Simulation summary

LC-ωPBE-D3(BJ)/SMD//B3LYP-D4 run on Ga–O bond scission in Ga(OH)2(H2O)–OZn(OH)(H2O)2 (cluster model of In-, Ga-, Zn- or Sn-based oxides like IGZO or ITO) by HF in water, 3 additional explicit H₂O, etchant at 1 mol L⁻¹, path starting with binding of the new group at the metal center (remark: this method missed its lab check; includes the metal's uptake of water; the metal may hold too few waters; forms with a further bridge, which can be much lower, were left out) finished: G_rel of the reactant complex (RC) at 25 °C, with the infinitely separated reactants set to zero = -24.2 kJ mol⁻¹, free energy of the Ga–F bond-forming transition state TS1 relative to the isolated reactants at 25 °C = 4.1 kJ mol⁻¹, free energy at 25 °C of the intermediate with the bond unbroken and a new non-aqua ligand on the metal centre, relative to the isolated reactants = -18.5 kJ mol⁻¹, relative free energy of TS2 at 25 °C (Ga-O cleavage, separated reactants taken as zero) = 4.5 kJ mol⁻¹, Gibbs energy ΔG of the post-reactive complex relative to the reactants at infinite separation (25 °C) = -11.6 kJ mol⁻¹
PBE0-D3(BJ)/SMD//B3LYP-D4 run on NH2O⁻-induced splitting of Ge(SiH3)(OH)2-SiH3 (SiGe model cluster) at its Ge–Si bond under aqueous conditions, associative pathway, 3 additional explicit waters, etchant concentration 1 mol/L (remark: this method missed its lab check) finished: G_rel of the reactant complex (RC) at 25 °C, with the infinitely separated reactants set to zero = -8.5 kJ mol⁻¹, Gibbs free energy of the first transition state (Ge-O bond formation and H transfer) relative to the separated reactants at 25 °C = 10.6 kJ mol⁻¹, G(first intermediate, adduct) − G(separated reactants) at 25 °C = 8.6 kJ mol⁻¹, relative free energy of TS2 at 25 °C (Ge-Si cleavage, separated reactants taken as zero) = 79.2 kJ mol⁻¹, Gibbs free energy change at 25 °C from the separated reactants to the second intermediate, with the bond broken and a new group bonded to the central atom = 68.2 kJ mol⁻¹, Gibbs energy ΔG of transition state 3 (hydrogen transfer step) with respect to infinitely separated reactants at 25 °C = 70.3 kJ mol⁻¹
ωB97M-V/SMD//B3LYP-D4 run on HF-facilitated water attack on cluster-modeled SiO2 (Si(OSiH3)F2-OSiH3) with Si-O bond rupture in an aqueous medium, associative pathway, 3 additional explicit waters, etchant concentration 1 mol/L (remark: this method missed its lab check) finished: G_rel of the reactant complex (RC) at 25 °C, with the infinitely separated reactants set to zero = 33.0 kJ mol⁻¹, free energy of the Si–O bond-forming transition state TS1 relative to the isolated reactants at 25 °C = 46.0 kJ mol⁻¹, G(first intermediate, adduct) − G(separated reactants) at 25 °C = 38.7 kJ mol⁻¹, TS2 free energy vs. free reactants (2 H transfers, 25 °C) = 56.9 kJ mol⁻¹, Gibbs free energy of the second intermediate (adduct) relative to the separated reactants at 25 °C = 40.9 kJ mol⁻¹, Gibbs energy of the third reaction intermediate (adduct) minus the summed Gibbs energies of the individual reactants at 25 °C = 57.5 kJ mol⁻¹
PBE0-D3(BJ)/SMD//B3LYP-D4 run on oxidation of the Ge–Si bond in the SiGe cluster model Ge(OH)3-SiH3 by H2O2 in aqueous solution, stepwise oxidation mechanism, 3 additional explicit waters, etchant concentration 1 mol/L (remark: this method missed its lab check) finished: G_rel of the reactant complex (RC) at 25 °C, with the infinitely separated reactants set to zero = 15.9 kJ mol⁻¹, ΔG‡(TS1) relative to separated reactants (Si–O formation + 2 H transfers, 25 °C) = 65.1 kJ mol⁻¹, relative Gibbs free energy of Int1 (bond unbroken, 25 °C, separated reactants = 0) = 65.6 kJ mol⁻¹, Gibbs energy of the Ge–Si cleavage/H-transfer transition state TS2 at 25 °C relative to the reactants at infinite separation = 73.6 kJ mol⁻¹, G_IM2 − ΣG(isolated reactants) at 25 °C (bond-cleaved intermediate with the vacated site unoccupied) = 1.7 kJ mol⁻¹, ΔG‡ of TS3 for Si–O formation with H transfer at 25 °C, measured from the separated reactants = 51.4 kJ mol⁻¹
PBE0-D3(BJ)/SMD//B3LYP-D4 run on aqueous cleavage of the B-O bond of B(OH)2-OSi(OH)3 (a cluster model of borosilicate glass) by F⁻ with NH4⁺, with 3 extra water molecules treated explicitly, 1 mol L⁻¹ preassembled etchant, via an associative pathway (remark: this method missed its lab check) finished: G_rel of the reactant complex (RC) at 25 °C, with the infinitely separated reactants set to zero = 0.9 kJ mol⁻¹, free energy of the B–F bond-forming transition state TS1 relative to the isolated reactants at 25 °C = 36.1 kJ mol⁻¹, ΔG(INT) vs. separated reactants (adduct, 25 °C) = 1.3 kJ mol⁻¹, relative free energy of TS2 at 25 °C (B-O cleavage, separated reactants taken as zero) = 57.1 kJ mol⁻¹, Gibbs energy ΔG of the post-reactive complex relative to the reactants at infinite separation (25 °C) = 3.1 kJ mol⁻¹
ωB97M-V/C-PCM//B3LYP-D4 run on aqueous oxidation of the Si-Si bond of Si(OH)-Si under the dimer of a nine-atom cage cut from Si(100) and capped with H (a cluster model of silicon) by H2O2, stepwise oxidation mechanism, 3 additional explicit waters, etchant concentration 1 mol/L (remark: this method missed its lab check) finished: G_rel of the reactant complex (RC) at 25 °C, with the infinitely separated reactants set to zero = 19.8 kJ mol⁻¹, Gibbs free energy of the first transition state (Si-O bond formation and H transfer) relative to the separated reactants at 25 °C = 77.5 kJ mol⁻¹, ΔG(INT) vs. separated reactants (adduct, 25 °C) = 78.4 kJ mol⁻¹, ΔG‡ of TS2 measured from the separated reactants at 25 °C (Si–O formation with Si–Si and O–O scission and 3 H transfers) = 97.7 kJ mol⁻¹, Gibbs energy ΔG of the post-reactive complex relative to the reactants at infinite separation (25 °C) = -494.3 kJ mol⁻¹
ωB97M-V/SMD//B3LYP-D4 run on F⁻ attack on a Si(NH2)3-NHSi(CH3)3 cluster representing SiCN with Si–N bond rupture in aqueous medium, associative pathway, 3 additional explicit waters, etchant concentration 1 mol/L (remark: this method missed its lab check) finished: G_rel of the reactant complex (RC) at 25 °C, with the infinitely separated reactants set to zero = 27.5 kJ mol⁻¹, free energy of the Si–F bond-forming transition state TS1 relative to the isolated reactants at 25 °C = 73.1 kJ mol⁻¹, G(first intermediate, adduct) − G(separated reactants) at 25 °C = 53.7 kJ mol⁻¹, Gibbs energy ΔG of transition state 2 (transfer of hydrogen) relative to the infinitely separated reactants at 25 °C = 80.6 kJ mol⁻¹, Gibbs free energy of the second intermediate (adduct) relative to the separated reactants at 25 °C = 68.9 kJ mol⁻¹, relative Gibbs energy of TS3 (Si-N scission, 25 °C, separated reactants = 0) = 80.6 kJ mol⁻¹
r²SCAN-D4/SMD//B3LYP-D4 run on titanium silicate model compound Si(OH)3-OTi(OH)3 undergoing H3PO4-facilitated Si–O hydrolysis in water, associative pathway, 3 additional explicit waters, etchant concentration 1 mol/L (remark: this method missed its lab check; includes the metal's uptake of water; the metal may hold too few waters; forms with a further bridge, which can be much lower, were left out) finished: G_rel of the reactant complex (RC) at 25 °C, with the infinitely separated reactants set to zero = 1.9 kJ mol⁻¹, G(first intermediate, adduct) − G(separated reactants) at 25 °C = 47.1 kJ mol⁻¹, Gibbs energy ΔG of transition state 2 (transfer of hydrogen) relative to the infinitely separated reactants at 25 °C = 69.0 kJ mol⁻¹, Gibbs free energy of the second intermediate (adduct) relative to the separated reactants at 25 °C = 69.3 kJ mol⁻¹, ΔG(TS3, Si–O cleavage + H transfer) vs. separated reactants at 25 °C = 69.3 kJ mol⁻¹, Gibbs energy ΔG of the post-reactive complex relative to the reactants at infinite separation (25 °C) = 15.3 kJ mol⁻¹
LC-ωPBE-D3(BJ)/SMD//B3LYP-D4 run on the aqueous cleavage of the Si-Si bond of Si(OH)2-Si on an edge of a ten-atom cage cut from silicon and capped with H, as on a (100) face (a cluster model of silicon) by HF2⁻, 3 further explicit waters, etchant at 1 mol/L, associative path (remark: this method missed its lab check) finished: G_rel of the reactant complex (RC) at 25 °C, with the infinitely separated reactants set to zero = 9.7 kJ mol⁻¹, Gibbs free energy of the first transition state (Si-F bond formation and H transfer) relative to the separated reactants at 25 °C = 59.8 kJ mol⁻¹, G(first intermediate, adduct) − G(separated reactants) at 25 °C = 44.5 kJ mol⁻¹, free energy of the second transition state (Si–Si bond breaking) with respect to the isolated reactants at 25 °C = 57.3 kJ mol⁻¹, Gibbs free energy change at 25 °C from the separated reactants to the second intermediate, with the bond broken and a new group bonded to the central atom = 48.8 kJ mol⁻¹, relative free energy of TS3 (3 H transfers, 25 °C, isolated reactants = 0) = 52.6 kJ mol⁻¹
ωB97M-V/C-PCM//B3LYP-D4 run on reaction of aqueous HF with GeH(SiH3)F-H (a cluster model of SiGe) that breaks the Ge-H bond, associative pathway, 3 additional explicit waters, etchant concentration 1 mol/L (remark: this method missed its lab check) finished: G_rel of the reactant complex (RC) at 25 °C, with the infinitely separated reactants set to zero = 24.1 kJ mol⁻¹, ΔG(INT) vs. separated reactants (adduct, 25 °C) = 53.0 kJ mol⁻¹, ΔG‡ of TS2 measured from the separated reactants at 25 °C (Ge–H scission and 2 H transfers) = 131.6 kJ mol⁻¹, Gibbs energy ΔG of the post-reactive complex relative to the reactants at infinite separation (25 °C) = -7.5 kJ mol⁻¹
PBE0-D3(BJ)/SMD//B3LYP-D4 run on aqueous Ge-Si oxidation by CH3CO3H (SiGe cluster model: GeH(GeH3)(SiH3)-SiH3), +3 explicit H2O, 1 M etchant, 1-step oxidation (remark: this method missed its lab check) finished: G_rel of the reactant complex (RC) at 25 °C, with the infinitely separated reactants set to zero = 19.7 kJ mol⁻¹, Gibbs energy of the transition state relative to the separated reactants (Ge-O forms, Si-O forms, Ge-Si breaks, O-O breaks and H transfer, 25 °C) = 97.4 kJ/mol, Gibbs energy ΔG of the post-reactive complex relative to the reactants at infinite separation (25 °C) = -377.6 kJ mol⁻¹
PBE0-D3(BJ)/SMD//B3LYP-D4 run on Si–O bond cleavage in the silicon oxynitride cluster model SiF3-OSi(NH2)3 by HF in aqueous solution, associative pathway, 3 additional explicit waters, etchant concentration 1 mol/L (remark: this method missed its lab check) finished: G_rel of the reactant complex (RC) at 25 °C, with the infinitely separated reactants set to zero = 7.5 kJ mol⁻¹, G(first intermediate, adduct) − G(separated reactants) at 25 °C = -14.1 kJ mol⁻¹, TS2 free energy vs. free reactants (2 H transfers, 25 °C) = -8.7 kJ mol⁻¹, Gibbs free energy of the second intermediate (adduct) relative to the separated reactants at 25 °C = -29.3 kJ mol⁻¹, ΔG‡ of TS3 for Si–F formation with H transfer at 25 °C, measured from the separated reactants = 13.0 kJ mol⁻¹, Gibbs energy of the third reaction intermediate (adduct) minus the summed Gibbs energies of the individual reactants at 25 °C = -18.2 kJ mol⁻¹
DLPNO-CCSD(T)/CBS//B3LYP-D4 plus ωB97M-V/SMD solvation run on the aqueous cleavage of the Si-Ge bond of Si(GeH3)(OH)2-GeH3 (a cluster model of SiGe) by water, 3 further explicit waters, in pure water, associative path (remark: this method missed its lab check) finished: G_rel of the reactant complex (RC) at 25 °C, with the infinitely separated reactants set to zero = 13.1 kJ mol⁻¹, G(first intermediate, adduct) − G(separated reactants) at 25 °C = 81.6 kJ mol⁻¹, relative free energy of TS2 at 25 °C (Si-Ge cleavage, separated reactants taken as zero) = 87.6 kJ mol⁻¹, Gibbs free energy change at 25 °C from the separated reactants to the second intermediate, with the bond broken and a new group bonded to the central atom = 63.6 kJ mol⁻¹, Gibbs energy ΔG of the post-reactive complex relative to the reactants at infinite separation (25 °C) = -72.4 kJ mol⁻¹
PBE0-D3(BJ)/SMD//B3LYP-D4 run on the aqueous cleavage of the Si-O bond of Si(OH)3-OZr(OH)3 (a cluster model of a silicate of Zr) by water (helped by H3PO4), 3 further explicit waters, etchant at 1 mol/L, associative path (remark: this method missed its lab check; includes the metal's uptake of water; the metal may hold too few waters; forms with a further bridge, which can be much lower, were left out) finished: G_rel of the reactant complex (RC) at 25 °C, with the infinitely separated reactants set to zero = -55.5 kJ mol⁻¹, free energy of the Si–O bond-forming transition state TS1 relative to the isolated reactants at 25 °C = 26.0 kJ mol⁻¹, G(first intermediate, adduct) − G(separated reactants) at 25 °C = 16.1 kJ mol⁻¹, Gibbs free energy of the second intermediate (adduct) relative to the separated reactants at 25 °C = 15.9 kJ mol⁻¹, relative Gibbs energy of TS3 (Si-O scission, 25 °C, separated reactants = 0) = 33.2 kJ mol⁻¹, Gibbs energy ΔG of the post-reactive complex relative to the reactants at infinite separation (25 °C) = -58.9 kJ mol⁻¹
ωB97M-V/C-PCM//B3LYP-D4 run on cleavage of the Si–C bond in SiF3-CH3, a molecular model of low-k organosilicate glass, by aqueous H3PO4, associative pathway, 3 additional explicit waters, etchant concentration 1 mol/L (remark: this method missed its lab check) finished: G_rel of the reactant complex (RC) at 25 °C, with the infinitely separated reactants set to zero = 37.3 kJ mol⁻¹, free energy of the Si–O bond-forming transition state TS1 relative to the isolated reactants at 25 °C = 40.5 kJ mol⁻¹, ΔG(INT) vs. separated reactants (adduct, 25 °C) = 48.6 kJ mol⁻¹, Gibbs energy of the second transition state relative to the separated reactants (Si-O forms, Si-C breaks and H transfer, 25 °C) = 162.8 kJ/mol, Gibbs energy ΔG of the post-reactive complex relative to the reactants at infinite separation (25 °C) = -37.8 kJ mol⁻¹
LC-ωPBE-D3(BJ)/SMD//B3LYP-D4 run on Si nitride Si-N bond cleavage by HF2⁻ (Si(NHSiH3)2(NH2)-NH2 cluster, aqueous phase), associative pathway, 3 additional explicit waters, etchant concentration 1 mol/L (remark: this method missed its lab check) finished: G_rel of the reactant complex (RC) at 25 °C, with the infinitely separated reactants set to zero = 17.6 kJ mol⁻¹, free energy of the Si–F bond-forming transition state TS1 relative to the isolated reactants at 25 °C = 35.6 kJ mol⁻¹, G(first intermediate, adduct) − G(separated reactants) at 25 °C = -20.6 kJ mol⁻¹, Gibbs free energy of the second intermediate (adduct) relative to the separated reactants at 25 °C = -20.1 kJ mol⁻¹, relative free energy of TS2 at 25 °C (Si-N cleavage, separated reactants taken as zero) = -3.4 kJ mol⁻¹, Gibbs energy ΔG of the post-reactive complex relative to the reactants at infinite separation (25 °C) = -42.3 kJ mol⁻¹